Within PBEsol on r2SCAN geometries, the Na interstitial defect in hydrogenated amorphous silicon nitride with excess Si (SiN:H, 13 at.% H) (charge q = 0, average of all cells) (remark: not checked against measurements; the glass is a bond-switching model; charge or spin leaves the guest in some cells; a lower path may be missing) is found to have an Em for migration 10 Å away from the lowest-energy site of 2.38 eV.

Within DD-PBE0 on r2SCAN geometries, an extra Bi atom in organosilicate glass (SiCOH) with two methyl groups to three Si (charge 0, mean over cells) (remark: not checked against measurements; the glass is a bond-switching model) is found to have an Em for migration 10 Å away from the lowest-energy site of 1.29 eV.

Ru interstitial in a-HfSiO₄ (charge q = +2, average of all cells) was studied in HSE06 on r2SCAN geometries (remark: not checked against measurements; a learned potential made the glass), where its Em for migration 10 Å away from the lowest-energy site equals 2.09 eV.

Within r2SCAN+rVV10 on r2SCAN geometries, an extra Co atom in organosilicate glass (SiCOH) with one methyl group to each Si (charge +1, mean over cells) (remark: not checked against measurements; the glass is a bond-switching model; a saddle is unconfirmed) is found to have an Em for migration 10 Å away from the lowest-energy site of 0.92 eV.

Within HSE06 on r2SCAN geometries, Al interstitial in a-CaMgSi₂O₆ (charge q = +3, average of all cells) (remark: not checked against measurements; a learned potential made the glass; a lower path may be missing) is found to have an Em for migration 10 Å away from the lowest-energy site of 4.03 eV.

Within r2SCAN+rVV10 on r2SCAN geometries, Sn interstitial in a-AlN (charge q = +1, average of all cells) (remark: not checked against measurements; a learned potential made the glass; charge or spin leaves the guest in some cells) is found to have an Em for migration 10 Å away from the lowest-energy site of 4.60 eV.

Within r2SCAN+rVV10 on r2SCAN geometries, an extra Na atom in OSG (SiCOH) with a methyl group on every Si (charge q = +1, average of all cells) (remark: not checked against measurements; the glass is a bond-switching model) is found to have an Em for migration 10 Å away from the lowest-energy site of 0.77 eV.

Al interstitial in a-Na₂Si₂O₅ (charge q = 0, average of all cells) was studied in DD-PBE0 on r2SCAN geometries (remark: not checked against measurements; a learned potential made the glass; charge or spin leaves the guest in some cells; a saddle is unconfirmed; a lower path may be missing), where its Em for migration 10 Å away from the lowest-energy site equals 4.25 eV.

Within DD-PBE0 on r2SCAN geometries, Ru interstitial in a-MgSiO₃ (charge q = 0, average of all cells) (remark: not checked against measurements; a learned potential made the glass; a lower path may be missing) is found to have an Em for migration 10 Å away from the lowest-energy site of 2.07 eV.

Within PBEsol on r2SCAN geometries, Mo interstitial in a-GeO₂ (charge q = 0, average of all cells) (remark: not checked against measurements; a learned potential made the glass; an electronic state is unsure; a saddle is unconfirmed; a lower path may be missing; charge or spin leaves the guest in some cells) is found to have an Em for migration 10 Å away from the lowest-energy site of 6.37 eV.

a single Cu impurity atom in a bond-switched amorphous SiO₂ network at ordinary density (charge q = +1, average of all cells) was studied in PBEsol on r2SCAN geometries (remark: not checked against measurements; the glass is a bond-switching model), where its Em for migration 10 Å away from the lowest-energy site equals 0.74 eV.

Within DD-PBE0 on r2SCAN geometries, an extra Rb atom in fluorosilicate glass (SiOF) with 7% F (charge +1, mean over cells) (remark: not checked against measurements; the glass is a bond-switching model) is found to have an Em for migration 10 Å away from the lowest-energy site of 1.33 eV.